Calculated properties

Calculations on orthorhombic gallium ferrite [Pna2$_1$] with r²SCAN+U yield a modulus of elasticity in shear of 77 GPa and a Young's modulus E of 203 GPa. Calculations on Sc5AsSe5 [C2/m] with r²SCAN yield a phonon-limited resistivity at 300 K along the most conductive direction (r2SCAN, with any spin-orbit correction) of 25.24 μΩ·cm. With r²SCAN, we obtain for orthorhombic Ge$_3$Y(150) [Cmcm] an E$_{surf}$ of 0.96 J m-2. Calculations on monoclinic HfO$_4$V [P2/c] (temperature: 300) with r²SCAN+U yield a r2SCAN+U BTE 4ph share of heat-carrying phonon scattering at T = 300 K of 3.6 % and a Λ$_{50}$ (r2SCAN+U phonon BTE, 300 K) of 43.4 nm. With HSEsol, we obtain for monoclinic Ba$_2$I$_2$O$_2$Zn [C2/m] (remark: without LO-TO splitting) a top zone-centre optical mode of 671 1/cm. Calculations on monoclinic C$_3$Ti$_5$V(001) [C2/m] with r²SCAN yield a vacuum work function of 4.55 eV. Calculations on Cs2MgH4 [Pnma] with HSE yield a computed E$_g$ (direct) of 4.89 eV. Calculations on hexagonal FeSn$_2$Zr$_6$ [P$\bar{6}$2m] with r²SCAN yield a maximum local moment m$_{max}$ of 1.81 μ_B, a volume magnetization μ$_{0M}$ of 0.00 T, a Fermi-level spin polarization magnitude of 0.00 % and an energy gain of the FM state over the most stable alternative spin configuration of -5 meV per magnetic atom.